According to HSE12s, TiIn3 in I4/mmm has an average DOS within approximately ±0.2 eV of the Fermi level of 0.377 states/eV per atom, a mean Fermi velocity ⟨v_F⟩ of 6.175 10⁵ m/s, a G_H of 44.92 GPa, a polycrystalline Young's modulus (Hill) of 114.4 GPa, an elastic tensor component C11 of 137.9 GPa and an elastic tensor component C12 of 81.81 GPa. According to r2SCAN, MnSeF in P3m1 has an average DOS within approximately ±0.2 eV of the Fermi level of 0.326 states/eV per atom, a mean Fermi velocity ⟨v_F⟩ of 3.198 10⁵ m/s, a spin polarisation of the electronic states near the Fermi level of 100 % and a highest spin moment of any atom of 4.038 μB. At the LDA level, InGa3PBi3 in Pmm2 shows an average DOS within approximately ±0.2 eV of the Fermi level of 0.146 states/eV per atom. At the r2SCAN level, IrGe in P4/nmm (in the unit cell of NiGe) shows an average DOS within approximately ±0.2 eV of the Fermi level of 0.665 states/eV per atom, a mean Fermi velocity ⟨v_F⟩ of 4.710 10⁵ m/s, an orientationally averaged unscreened plasma frequency of 6.175 eV, an in-plane Drude plasma frequency of 6.633 eV, a free-carrier plasma energy in the c direction of 5.137 eV and a ρ_0λ averaged over transport directions of 7.573 10⁻¹⁶ Ω m². At the HSE06 level, PdNiAuIn in Pmmm shows an average DOS within approximately ±0.2 eV of the Fermi level of 0.174 states/eV per atom, a G_H of 60.88 GPa, a polycrystalline Young's modulus (Hill) of 161.2 GPa, a Poisson's ratio ν_H in the Hill approximation of 0.324, a polycrystalline P-wave velocity of 4.285 km s⁻¹ and a transverse acoustic velocity v_T in polycrystalline form of 2.189 km s⁻¹. According to HSE06, Mg2Y3Sc in P4/mmm has an average DOS within approximately ±0.2 eV of the Fermi level of 0.970 states/eV per atom. According to PBEsol, D03 Fe3Al (+2% biaxial strain parallel to (001), zero out-of-plane strain) has an average DOS within approximately ±0.2 eV of the Fermi level of 0.906 states/eV per atom, a mean Fermi velocity ⟨v_F⟩ of 2.466 10⁵ m/s, a spin polarisation of the electronic states near the Fermi level of -46.28 %, a highest spin moment of any atom of 2.409 μB, an E_strain of 10.23 meV atom⁻¹ and a mean in-plane stress σ_∥ (positive = tensile) of 7.193 GPa. When unstrained Fe3Al (D03, Fm-3m) is measured, the ordered moment is 2.14 μB (for Fe, the other Fe site, not Fe1). According to PBEsol, fluorite-type PtAl2 in Fm-3m (+2.25% shear strain between [001] and [110]) has an average DOS within approximately ±0.2 eV of the Fermi level of 0.394 states/eV per atom, a mean Fermi velocity ⟨v_F⟩ of 9.872 10⁵ m/s, an E_strain of 1.373 meV atom⁻¹ and a stress in shear of 1.090 GPa. According to PBEsol, Hf3V2In in Cmmm has an average DOS within approximately ±0.2 eV of the Fermi level of 1.250 states/eV per atom, a spin polarisation of the electronic states near the Fermi level of -24.35 %, a G_H of 34.30 GPa, a polycrystalline Young's modulus (Hill) of 93.78 GPa, a highest spin moment of any atom of 1.260 μB and a Poisson's ratio ν_H in the Hill approximation of 0.367. According to LDA, Mg7Sb in P-6m2 has an average DOS within approximately ±0.2 eV of the Fermi level of 0.346 states/eV per atom. According to BEEF-vdW, Sc4AuZn3 in P4/mmm has an average DOS within approximately ±0.2 eV of the Fermi level of 0.801 states/eV per atom. At the LAK level, Sb4GaNAs4 in I-4 shows an average DOS within approximately ±0.2 eV of the Fermi level of 0.064 states/eV per atom. According to LDA, Ti2CN in Cmc2_1 (remark: doubtful: the average over energy may be far from the value at the Fermi level itself, and can even change the other way) has an average DOS within approximately ±0.2 eV of the Fermi level of 0.729 states/eV per atom. According to PBEsol, PtAl in Pmmn has an average DOS within approximately ±0.2 eV of the Fermi level of 0.403 states/eV per atom and a mean Fermi velocity ⟨v_F⟩ of 6.310 10⁵ m/s. According to LDA, ZrNbSiC in P-6m2 (in the unit cell of ZrNbAlC) has an average DOS within approximately ±0.2 eV of the Fermi level of 0.491 states/eV per atom. At the r2SCAN+rVV10 level, WOF3 in Cmcm shows an average DOS within approximately ±0.2 eV of the Fermi level of 0.757 states/eV per atom. According to r2SCAN+SOC, LaIrSb2 in P4/nmm has an average DOS within approximately ±0.2 eV of the Fermi level of 0.550 states/eV per atom. According to HSE06, MnIr2 in Cmmm (+1.2% uniaxial strain along [010]) has an average DOS within approximately ±0.2 eV of the Fermi level of 0.700 states/eV per atom, a spin polarisation of the electronic states near the Fermi level of 28.89 %, a highest spin moment of any atom of 4.078 μB, an E_strain of 1.457 meV atom⁻¹ and a σ (uniaxial, tension positive) of 2.800 GPa. At the r2SCAN level, CaAuAs in P-6m2 shows an average DOS within approximately ±0.2 eV of the Fermi level of 0.237 states/eV per atom and a mean Fermi velocity ⟨v_F⟩ of 4.623 10⁵ m/s. According to rVV10, Sn2ZrSe6 in R-3 (-1.2% biaxial strain parallel to (0001)) has an average DOS within approximately ±0.2 eV of the Fermi level of 0.293 states/eV per atom, an E_strain of 1.783 meV atom⁻¹ and a mean in-plane stress σ_∥ (positive = tensile) of -0.982 GPa. According to MN15-L, Sc2AsSe in P6_3/mmc (in the unit cell of Sc2AsTe) has an average DOS within approximately ±0.2 eV of the Fermi level of 0.516 states/eV per atom. According to r2SCAN, HfAu2 in I4/mmm has an average DOS within approximately ±0.2 eV of the Fermi level of 0.484 states/eV per atom and a mean Fermi velocity ⟨v_F⟩ of 3.308 10⁵ m/s. According to WC+SOC, HfTiInAl in P4mm has an average DOS within approximately ±0.2 eV of the Fermi level of 0.847 states/eV per atom and a mean Fermi velocity ⟨v_F⟩ of 3.147 10⁵ m/s. At the HSE06 level, AlCoCuNi in Pmmm shows an average DOS within approximately ±0.2 eV of the Fermi level of 0.318 states/eV per atom, a spin polarisation of the electronic states near the Fermi level of -4.66 % and a highest spin moment of any atom of 1.875 μB.